Simulation summary

- CsAlSe₂ (#15), (001) slab, 11.1 Å thick film: rSCAN ionisation energy 5.38 eV
- Sc2FeAl4Si2 (I4/mmm), neutral Ar interstitial, 36-atom cell: r²SCAN-L density of states N(E) averaged over approximately E_F ± 0.4 eV 0.412 states/eV per atom